First-principles data

Task: estimate the r2SCAN+rVV10 result for cubic ZrAl3 (partner: Al(001), face: (0 0 1)).
Answer: work of adhesion to Al(001) (r2SCAN+rVV10) 3.02 J m-2 and r2SCAN+rVV10 wetting ratio with Al(001) 1.23

Q: What does r2SCAN+rVV10 give for ZrNbAl6 (P4/mmm)?
A: The work of adhesion to Al(001) (r2SCAN+rVV10) is 3.70 J m-2.

Q: What does r2SCAN+rVV10 give for Ca2HfGeO6 (P21/c) (partner: Al(001))?
A: The work of adhesion to Al(001) (r2SCAN+rVV10) is 1.54 J m-2.

Q: What does r2SCAN+rVV10 give for Zr2CuAl8 (P4/mmm) (partner: Al(001))?
A: The work of adhesion to Al(001) (r2SCAN+rVV10) is 3.06 J m-2.

Task: estimate the r2SCAN+rVV10 result for YCu4Ga (Cmmm) (partner: Al(001)).
Answer: work of adhesion to Al(001) (r2SCAN+rVV10) 2.83 J m-2 and r2SCAN+rVV10 wetting ratio with Al(001) 1.15

Task: estimate the r2SCAN+rVV10 result for Ca4Hf3GeO12 (P-1) (partner: Al(001)).
Answer: work of adhesion to Al(001) (r2SCAN+rVV10) 1.51 J m-2 and r2SCAN+rVV10 wetting ratio with Al(001) 0.62